First-principles data

compound	case	theory	remark	result
NH2-terminated α-cristobalite SiO2(101) at 4.9 NH2 nm⁻²	etch step (*O)3SiF + HF(g) + H2O(g) → (*O)2SiF2 + *OH + H2O(g) (HF breaking the Si-O back bond, with H2O as the proton's relay), computational cell spanning 1.63 nm² in the surface plane	HSE06-D3(BJ)//r2SCAN+rVV10	r2SCAN+rVV10 missed its lab check on barriers; the surface is metastable, as it has a lower form	E(TS) − E(separated reactants) 0.28 eV; backward barrier from the surface-bound products 0.57 eV
dimer-reconstructed Si(100)-(2×1) surface with each dimer atom capped by one Cl	etch step (*O)2(*SiCl)SiCl + Cl(g) → (*O)(*SiCl)SiCl2 + *O• (Cl• breaking the Si-O back bond, from the Si side; O inserted in two of its back bonds), simulation cell with a 1.18 nm² cross-section parallel to the surface	HSE06-D3(BJ)//r2SCAN+rVV10	this method missed its lab check on barriers; a lower path may exist; any barrier to the etchant's arrival is left out; its electronic state is in doubt; other bonds change too; semilocal DFT tends to lower or remove radicals' barriers; the saddle covers only a later part of the step; without the halogen atom's spin-orbit coupling	energy of the transition state relative to the isolated reactants -0.55 eV